Formula & Space group & Case & Method & Remark & Result \\
\hline
SnGeSeTe & R3m & +1% uniaxial strain along [0001] & LDA & - & energy relative to the unstrained cell 0.332 meV/atom; uniaxial stress, positive in tension 0.392 GPa \\
Cu₂GeSe₃ & Cc & sheared by +3.6% between the [100] and [010] axes & vdW-DF2 & - & energy relative to the unstrained cell 2.349 meV/atom; shear stress 0.838 GPa \\
MoO₃ & Cmcm & +1% uniaxial strain parallel to [100] & r2SCAN+rVV10 & - & energy relative to the unstrained cell 1.728 meV/atom; uniaxial stress, positive in tension 4.900 GPa \\
Pt₃SSe₅ & P31m & +1.5% uniaxial strain parallel to [112̄0] & r2SCAN+D3(BJ) & - & energy relative to the unstrained cell 1.943 meV/atom; uniaxial stress, positive in tension 2.029 GPa \\
Ir₃Cr & Pm3̄m & +1.5% strain along [111], no Poisson relaxation & PET-OMat-S (machine-learned potential) & - & energy relative to the unstrained cell 6.038 meV/atom; uniaxial stress, positive in tension 9.037 GPa \\
Al₂NiCo₃ & Cm & ε_biax = -0.8% in the (100) plane & MACE-MPA-0 (machine-learned potential) & - & energy relative to the unstrained cell 0.261 meV/atom; mean in-plane stress, positive in tension -0.484 GPa \\
CdCu₂GeTe₄ & I4̄2m & +2% uniaxial strain parallel to [001] & r2SCAN & - & energy relative to the unstrained cell 1.292 meV/atom; uniaxial stress, positive in tension 0.766 GPa \\
MnK₂S₂ & Ibam & -0.75% uniaxial strain parallel to [100] & MACE-MPA-0+D3(BJ) (machine-learned potential) & - & energy relative to the unstrained cell 0.095 meV/atom; uniaxial stress, positive in tension -0.151 GPa \\
Sn₄HfS₈Se₂ & C2/m & ε_biax = -3% in the (001) plane & SevenNet-l3i5+D3(BJ) (machine-learned potential) & - & energy relative to the unstrained cell 10.62 meV/atom; mean in-plane stress, positive in tension -2.676 GPa \\
VMoReSe₅Te & Cm & sheared by +5.4% between the [010] and [100] axes & rev-vdW-DF2 & - & energy relative to the unstrained cell 5.103 meV/atom; shear stress 1.422 GPa \\
ZnBa₂O₃ & Immm & -1% uniaxial strain parallel to [100] & PET-OMat-S (machine-learned potential) & - & energy relative to the unstrained cell 0.512 meV/atom; uniaxial stress, positive in tension -0.898 GPa \\
Al₃GaInSb₅ & Cm & ε_biax = +0.8% in the (001) plane & GAM & - & energy relative to the unstrained cell 0.836 meV/atom; mean in-plane stress, positive in tension 0.581 GPa \\
Ta₂Se₅ & Pmmn & ε_biax = -3% in the (001) plane & PET-MAD-S 1.6+D3(BJ) (machine-learned potential) & - & energy relative to the unstrained cell 13.39 meV/atom; mean in-plane stress, positive in tension -2.292 GPa \\
SiGeO₄ & I4̄ & sheared by +5.4% between the [100] and [001] axes & rigid-ion Morse (force field) & doubtful & energy relative to the unstrained cell 10.72 meV/atom; shear stress 3.273 GPa \\
Ga₆InAs₃Sb₄ & R3m & ε_biax = -1% in the (0001) plane & SevenNet-l3i5+D3(BJ) (machine-learned potential) & - & energy relative to the unstrained cell 1.530 meV/atom; mean in-plane stress, positive in tension -0.944 GPa \\
Cd₃Hg₂S₄Te & R3m & under biaxial strain of +2.25% in the (101̄0) plane, other dimensions fixed & SOGGA & - & energy relative to the unstrained cell 9.230 meV/atom; mean in-plane stress, positive in tension 2.591 GPa \\
Te & P3₁21 & +2.4% strain along [0001], no Poisson relaxation & r2SCAN & - & energy relative to the unstrained cell 3.805 meV/atom; uniaxial stress, positive in tension 1.421 GPa \\
In₃Pt₇ & C2/m & -1.6% uniaxial strain parallel to [010] & SevenNet-0 (machine-learned potential) & - & energy relative to the unstrained cell 0.760 meV/atom; uniaxial stress, positive in tension -0.882 GPa \\
IrTi & P4/mmm & -0.8% uniaxial strain parallel to [001] & WC & doubtful & energy relative to the unstrained cell 0.986 meV/atom \\
orthorhombic BeSiN₂ & - & -2.4% strain along [010], no Poisson relaxation & PBEsol & - & energy relative to the unstrained cell 7.469 meV/atom; uniaxial stress, positive in tension -11.98 GPa \\
Cu₃Pd₂Co₂ & Imm2 & +2% uniaxial strain parallel to [100] & EAM (force field) & - & energy relative to the unstrained cell 1.525 meV/atom; uniaxial stress, positive in tension 1.833 GPa \\
Ta₂NaKO₆ & Amm2 & ε_biax = +1.5% in the (001) plane & PBEsol & - & energy relative to the unstrained cell 6.412 meV/atom; mean in-plane stress, positive in tension 5.603 GPa \\
In5GaSb5As & P3m1 & +1.5% biaxial strain in the (0001) plane, other dimensions held & r2SCAN & - & energy relative to the unstrained cell 4.968 meV/atom; mean in-plane stress, positive in tension 1.573 GPa \\
CaC₄O₄ & I4₁/amd & -1.6% uniaxial strain parallel to [100] & PBEsol & - & energy relative to the unstrained cell 1.500 meV/atom; uniaxial stress, positive in tension -2.025 GPa \\